{"compound": "Ca₂Pd₃AgSb₄", "space_group": "P4̄m2, No. 115", "system": "neutral Sb-site vacancy (V_Sb) (site 1 of 3), 30-atom simulation cell, with respect to the elemental phases", "method": "SevenNet-l3i5 (machine-learned potential)", "formation energy [eV]": 0.80}
{"compound": "RaSrBr₄", "space_group": "R3̄m, No. 166", "system": "neutral Ra interstitial (Raᵢ), 24-atom simulation cell, with respect to the elemental phases", "method": "hybrid DFT (HSE06)", "remark": "doubtful: it includes the strain energy of another functional's geometry", "formation energy [eV]": 2.34}
{"compound": "Sr₂PdNi₃Sn₄", "space_group": "P4̄m2, No. 115", "system": "neutral Ni on the Sn site (Ni_Sn) (site 3 of 3), 30-atom simulation cell, with respect to the elemental phases", "method": "DFT (r2SCAN)", "formation energy [eV]": 2.00}
{"compound": "Ir₆CoNi", "space_group": "C2/m, No. 12", "system": "neutral Ir-site vacancy (V_Ir) (next to 3 Co, 8 Ir and 1 Ni), 32-atom simulation cell, with respect to the elemental phases", "method": "SevenNet-l3i5 (machine-learned potential)", "formation energy [eV]": 1.71}
{"compound": "Ir₂PdSi₂", "space_group": "P4/mbm, No. 127", "system": "neutral Si-site vacancy (V_Si), 40-atom simulation cell, with respect to the elemental phases", "method": "hybrid DFT (HSE06)", "remark": "doubtful: it includes the strain energy of another functional's geometry", "formation energy [eV]": 2.82}
{"compound": "La₂Pd₅P₂", "space_group": "P4/mmm, No. 123", "system": "neutral interstitial C atom (Cᵢ), 36-atom simulation cell, with respect to the elemental phases", "method": "hybrid DFT (HSE06)", "remark": "doubtful: it includes the strain energy of another functional's geometry", "formation energy [eV]": 1.94}
{"compound": "GaAl₄B₃N₈", "space_group": "Cm, No. 8", "system": "neutral N interstitial (Nᵢ), 48-atom simulation cell, with respect to the elemental phases", "method": "r²SCAN+D3(BJ)-ATM", "remark": "doubtful: the cell isn't fully relaxed", "formation energy [eV]": 2.04}
{"compound": "Ti2MnRh2CuGa2", "space_group": "P-4m2", "system": "neutral Cu vacancy, 32-atom cell, from the pure elements", "method": "r²SCAN+rVV10", "formation energy [eV]": 0.40}